DFT results

compound & symmetry & system & theory & remark & result \\
\hline
NiO$_{4}$Ta & I4$_{1}$md & neutral O vacancy (VO) (next to 2 Ni and 1 Ta), simulation box of 36 atoms & PBEsol & doubtful: the moment doesn't fit the electron count, so bands are partly filled on this k-mesh & total spin moment m$_{s}$ of the cell 7.278 μ_B; largest local magnetic moment (spin contribution) 1.148 μ_B \\
BrCsIRb & P4/mmm & S dopant on a Br site (SBr), 1 out of 8 & PBEsol & - & total spin moment m$_{s}$ of the cell 1 μ_B; largest local magnetic moment (spin contribution) 0.439 μ_B \\
Mn$_{2}$O$_{6}$SnZn & R3 & P dopant on an O site (PO) (3-fold site), 1 out of 24 & r²SCAN+rVV10 & - & total spin moment m$_{s}$ of the cell 31 μ_B; largest local magnetic moment (spin contribution) 4.101 μ_B \\
Ba$_{3}$ClInSe$_{4}$ & I4/mcm & neutral Ba vacancy (VBa) (9-fold site), simulation box of 36 atoms & PBEsol & doubtful: the moment doesn't fit the electron count, so bands are partly filled on this k-mesh & total spin moment m$_{s}$ of the cell 1.145 μ_B; largest local magnetic moment (spin contribution) 0.090 μ_B \\
monoclinic Ba$_{2}$MgO$_{7}$Si$_{2}$ & - & Fe dopant on a Si site (FeSi), 1 out of 8 & PBEsol & - & total spin moment m$_{s}$ of the cell 4 μ_B; largest local magnetic moment (spin contribution) 2.744 μ_B \\
gamma-Y2Si2O7 & P21/c & In substituting for Si, 1 in 8 & r²SCAN+D3(BJ) & - & total spin moment m$_{s}$ of the cell 1 μ_B; largest local magnetic moment (spin contribution) 0.209 μ_B \\
MnWN2 & P63/mmc & Sn substituting for W, 1 in 8 & optPBE-vdW & doubtful & total spin moment m$_{s}$ of the cell 16.97 μ_B \\
chalcopyrite ZnGeAs2 & I-42d & Fe substituting for Ge, 1 in 8 & TM & - & total spin moment m$_{s}$ of the cell 4 μ_B; largest local magnetic moment (spin contribution) 3.149 μ_B \\
orthorhombic GeMgN$_{2}$ & - & Cd dopant on a Ge site (CdGe), 1 out of 8 & rSCAN & - & total spin moment m$_{s}$ of the cell 2 μ_B; largest local magnetic moment (spin contribution) 0.396 μ_B \\
O$_{5}$Sc$_{2}$Si & I4$_{1}$/amd & neutral Sc vacancy (VSc), simulation box of 32 atoms & r²SCAN+rVV10 & - & total spin moment m$_{s}$ of the cell 3 μ_B; largest local magnetic moment (spin contribution) 0.556 μ_B \\
Ba$_{3}$O$_{9}$PbTi$_{2}$ & Amm2 & neutral Ba vacancy (VBa) (site 2 of 2), simulation box of 30 atoms & r²SCAN & - & total spin moment m$_{s}$ of the cell 2 μ_B; largest local magnetic moment (spin contribution) 0.404 μ_B \\
CdMg$_{3}$O$_{7}$Zn$_{3}$ & Cm & neutral Zn vacancy (VZn) (site 3 of 3), simulation box of 28 atoms & PBEsol & - & total spin moment m$_{s}$ of the cell 2 μ_B; largest local magnetic moment (spin contribution) 0.388 μ_B \\